First-principles data

Calculations on gaseous NiCl2(OH2) (name: aquadichloronickel) with r²SCAN-D4//ωB97X-D3(BJ) (remark: not checked against measurements; this method's vertical and adiabatic electronic energies are in an impossible order, so at least one is poor) yield a vertical ionization potential of 9.76 eV and an AIE of 9.95 eV.
With CCSD(T)//ωB97X-D3(BJ), we obtain for gaseous AlMe(NMe2)2 (name: bis(dimethylamido)(methyl)aluminium) a vertical ionization potential of 7.92 eV.
With ωB97M-V//ωB97X-D3(BJ), we obtain for gaseous BCl2(NiPr2) (name: dichloro(diisopropylamino)borane) a vertical ionization potential of 9.18 eV.
Calculations on gaseous MgCpPh (name: (cyclopentadienyl)(phenyl)magnesium) with B2GP-PLYP-D3(BJ)//ωB97X-D3(BJ) (remark: not checked against measurements) yield a vertical ionization potential of 8.60 eV, an AIE of 7.81 eV, an adiabatic electron affinity Eea of 0.08 eV and a VDE of the anion of 0.67 eV.